atomic H coadsorbed with a pre-existing CH3 adlayer (7.4 nm⁻²) on Si-terminated Mo3Si(110), in-plane cell area 1.35 nm² by rev-vdW-DF2 (remark: the layer rearranges into a lower form than its reference) → q_ads (Bader) -0.38 e, adsorption-induced work function change -0.01 eV, highest harmonic wavenumber of the adsorbate 1258 cm^-1
one adsorbed V atom on an Ir(100) substrate by RPBE (remark: the same calculation in r2SCAN+rVV10 missed its lab check on metal adatoms) → adsorption energy relative to the free atom (negative = bound) -5.779 eV
a-SrTiO3, reaction Ti-O + H2 → Ti-H + H-O of one molecule with one Ti-O bond, attack on Ti with 5 O ligands, at one bond of length 1.79 Å selected for a low TS, leaving O attached to 1 Ti and 3 Sr at 108°, 119° and 131° relative to the bond by transition-state theory on r2SCAN+rVV10 (remark: not checked against measurements; a learned potential made the glass; other bonds change too; reducing the cations instead may be far more favourable; includes the molecule's move from another atom, where it may react more easily; the attacked bond doesn't fully break; no tunnelling or back reaction) → log10 of the attempt frequency in s⁻¹ at 25 °C, including the zero-point energy factor 13.8, log10 of the attempt frequency in s⁻¹ at 400 °C, including the zero-point energy factor 13.2, log10 of the attempt frequency in s⁻¹ at 900 °C, including the zero-point energy factor 12.9
HCOO adsorbate on the Ru(0001) slab with a pre-existing adlayer of 1.3 Cp rings/nm², in-plane cell area 1.59 nm² by optB88-vdW//rev-vdW-DF2 (remark: the same calculation in rev-vdW-DF2 missed its lab check on clean surfaces) → ΔEf (vs. H2O(g), CH4(g), H2(g)) 0.36 eV
Ge on Ga's site with added H near the interface of Al2O3 on cation-terminated In0.5Ga0.5As(001), d = 3.6 Å into In0.5Ga0.5As, measured from interface 1 (Al2O3 on the upper, cation-terminated (001) face of In0.5Ga0.5As) by TASK (remark: one site in one model; a metastable level in HSE06; the passivant doesn't stay bonded at the defect; includes a wider rearrangement of the stack; the same calculation in HSE06 missed its lab check) → (+2/+1) charge transition level above the VBM of In0.5Ga0.5As 0.78 eV
bare monoclinic HfO2(001), surface Hf atom (bonded to 5 O, and to Cl of the adsorbate; 0.9 Å below the adsorbate-free surface's top heavy atom) beside intact adsorbed TaCl5, coverage 0.95 per nm² by PBEsol ΔSCF on r2SCAN+rVV10 geometries (remark: its lab check passed, but had no case like this; the surface is metastable, as it has a lower form; its calibration, in a metal, may not carry over; at best metastable, as a reacted form is lower; less sure for a transition metal in a compound) → EB(Hf 4f7/2) (adsorbate-free surface E_vac = 0, calibrated to one experimental line) 21.67 eV
amorphous 3:2:1 indium-gallium-zinc oxide, O atom (bonded to 2 In and 1 Ga; 3.32 Å from the defect) at an O vacancy holding one H (charge -1; as H on metal; the missing O was bonded to 1 In, 1 Ga and 2 Zn; nearest metals Ga at 1.8 Å, Zn at 2.1 Å, In at 2.4 Å, Zn at 2.7 Å and Ga at 3.2 Å) by HSE06 on r2SCAN geometries (remark: such values missed their lab check; a learned potential made the glass; it may ionize in a larger cell; metals trap two of the electrons, and in HSE06 such forms are almost never as stable as charge +1) → ¹⁷O quadrupole coupling C_Q (eQV_zz/h) 4.08 MHz
[Fe(CH2N5)(CH3N5)(OH)2(H2O)2] in water, octahedral, sextet, ligand bound by 2 ring N, protonated at ring N; ligand, in any protonation state: 5-aminotetrazolate by ωB97M-V/SMD//B3LYP-D4 with no outer waters → Fe atomic spin density 4.27
Si-C bond-breaking step in the wet etch of Si(OSiH3)(OH)2-CH3 (low-k organosilicate glass cluster model) by aqueous F⁻ with NH4⁺, with 3 extra water molecules treated explicitly, 1 mol L⁻¹ preassembled etchant, via an associative pathway by ωB97M-V/SMD//B3LYP-D4 (remark: this method missed its lab check; the change with temperature is unreliable) → overall free-energy barrier ΔG‡ (80 °C, largest climb from the reactants or any earlier minimum) 175.2 kJ mol⁻¹, log10 of the per-bond transition state theory rate in s⁻¹ at 80 °C with 1 M preformed etchant complex -13.0
amorphous 1:1:4 indium-gallium-zinc oxide, O atom (bonded to 2 Ga and 1 Zn; 3.04 Å from the defect) at an O vacancy with one H 3.4 Å away (charge -1; as H on metal; the missing O was bonded to 1 Ga and 2 Zn; the metals nearest to the vacant site are Zn at 1.6 Å, Zn at 1.7 Å, Zn at 2.1 Å, Zn at 2.2 Å and Zn at 3.3 Å) by HSE06 on r2SCAN geometries (remark: such values missed their lab check; a learned potential made the glass; it may ionize in a larger cell; metals trap two of the electrons, and in HSE06 such forms are almost never as stable as charge +1; includes a lasting rearrangement of the glass) → ¹⁷O quadrupole coupling C_Q (eQV_zz/h) 4.79 MHz
a-Ga-Zn-O (cation ratio Ga:Zn = 2:1), O atom (of a hydroxyl; neighbours Ga at 2.03 Å (which has 5 O), Ga at 2.04 Å (5 O), Zn at 2.11 Å (4 O); H at 0.975 Å; 0.97 Å from the defect) at an O vacancy holding two H (charge +2; as one H on metal and a hydroxyl; the missing O was bonded to 2 Ga and 1 Zn; nearest metals Zn at 1.7 Å, Ga at 1.8 Å, Ga at 3.1 Å, Ga at 3.3 Å and Ga at 3.3 Å) by r2SCAN (remark: not checked against measurements; a learned potential made the glass; includes a lasting rearrangement of the glass; without the cell's charged background, about 0.2 eV higher per unit of positive charge; with the core hole its sign may differ) → initial-state O 1s core-level binding energy shift relative to the O average in the defect-free film 1.75 eV, initial-state O 1s core-level binding energy shift relative to the same atom in the defect-free structure 1.83 eV
AlIr (Pm-3m), Pt(Al) center by r2SCAN → QTAIM atomic charge q(Pt) -0.57 e, Pt site moment, m(Pt) 0 Bohr magnetons, defect relaxation volume 4.7 Å^3, nearest Pt–Ir separation 2.69 Å, nearest Pt–Al separation 2.94 Å
cubic Y2O3 (Ia-3), Sb(Y) center, 6-coordinate Y site, mean Y–O bond length 2.28 Å, spin-only moments 1 μB (charge +1) and 0 μB (charge 0) by DD-r2SCAN (remark: one charge is never the lowest (negative U); the host also self-traps holes; such values missed their lab check) → spectral width of the emission at T = 0 K (h⁺ capture, initial q = 0) 0.56 eV
ZrHfO4 (Pc), Rh(Hf) center, total magnetic moment 1 μB for q = -2 and 0 μB for q = -3, metastable configuration at q = -2 by HSE06 + one-dimensional multiphonon theory (remark: depends on where the coupling is taken; such values missed their lab check badly, and real capture can be far faster) → direct nonradiative multiphonon electron capture cross section at room temperature, initial charge state -2 1.5e-19 cm², direct nonradiative multiphonon electron capture cross section at T = 150 K, initial charge state -2 5.1e-21 cm², direct nonradiative multiphonon electron capture cross section at T = 450 K, initial charge state -2 9.7e-19 cm², nonradiative electron capture coefficient at room temperature, direct multiphonon emission, for a center initially in charge state -2 1.3e-12 cm³/s, apparent activation energy for thermally activated electron capture, from σn(T) near 300 K, capture at charge -2 0.12 eV
gas-phase ligand exchange Mo((CH3)3CN)2(N(CH3)2)2 + SiH2Cl2 → MoH((CH3)3CN)2(N(CH3)2) + SiHCl2N(CH3)2 by ωB97M-V//ωB97X-D3(BJ) (remark: not checked against measurements) → heat of reaction ΔH at 298 K -29.9 kJ mol⁻¹, ΔG of reaction at 100 °C and 1 bar -34.4 kJ mol⁻¹, ΔG of reaction at 200 °C and 1 bar -36.1 kJ mol⁻¹, ΔG of reaction at 300 °C and 1 bar -37.9 kJ mol⁻¹, ΔG of reaction at 400 °C and 1 bar -39.8 kJ mol⁻¹
wurtzite GaN (P63mc), Fe on Ga's site next to Ge on Ga's site, charge +1, spin 5/2, about Cs symmetry, nucleus: N with 1 Ge at 1.88 Å, 2 Ga at 1.98 Å and 1 Fe at 2.01 Å, 2.01 Å from the atom with the most spin by r2SCAN on HSE06 geometries (remark: in a test radical the isotropic part was over 25% off the all-electron value) → isotropic hyperfine parameter A_iso of ¹⁴N 5.92 MHz, dipolar hyperfine coupling T of ¹⁴N (A∥ = A_iso + 2T) 1.06 MHz